Simulation summary

According to PBE, O3SnTi (R-3) has a formation enthalpy of -2.35 eV atom⁻¹.
According to r2SCAN, Rh4Si5 (P21/m) has a formation enthalpy of -0.76 eV atom⁻¹.
According to r2SCAN+rVV10, Be2CrF6 (C2/c) has a formation enthalpy of -3.23 eV atom⁻¹.
At the PBE level, Ba2AgAuSb2 (P-6m2) shows a formation enthalpy of -0.87 eV atom⁻¹.
According to PBEsol, LuIrBe (P63/mmc) has a formation enthalpy of -0.63 eV atom⁻¹.
At the PBEsol level, LaNi2Ru3 (P6/mmm) shows a formation enthalpy of -0.01 eV atom⁻¹.
According to r2SCAN+rVV10, MnPS4 (P2_1/m) has a formation enthalpy of -0.55 eV atom⁻¹.
At the r2SCAN level, GaNpPt (P2_13) shows a formation enthalpy of -0.84 eV atom⁻¹.
At the r2SCAN+rVV10 level, PdGa2Br8 (C2/m) shows a formation enthalpy of -0.77 eV atom⁻¹.
At the r2SCAN+rVV10 level, Cl7FeMn2 (P1) shows a formation enthalpy of -1.44 eV atom⁻¹.
According to HSE06, GaRuO4 (P21/c) has a formation enthalpy of -1.30 eV atom⁻¹.
According to r2SCAN+rVV10, antiperovskite manganese nickel nitride (Pm-3m) has a formation enthalpy of -0.39 eV atom⁻¹.